Hf₂Pd₉Bi [P4/mmm, #123], neutral interstitial C atom, 24-atom supercell, referenced to the pure elements | r²SCAN+SOC (remark: doubtful: it includes the strain energy of another functional's geometry) | formation energy: 2.73 eV
HfTi5Ga6 [Immm], neutral Ti-on-Ga antisite (next to 4 Ga, 1 Hf and 7 Ti), 36-atom cell, from the pure elements | MACE-MPA-0 (machine-learned potential) | formation energy: 1.01 eV
SnGe8C [Cm], neutral Ge vacancy (site 5 of 8), 30-atom cell, from the pure elements | DFT-PBEsol (remark: doubtful: the reference from which the result counts may be unsound) | formation energy: 0.13 eV
In₂AlAsSb₂ [I4̄m2, #119], neutral In interstitial, 30-atom supercell, referenced to the pure elements | AM05 (remark: doubtful: it includes the strain energy of another functional's geometry) | formation energy: 1.71 eV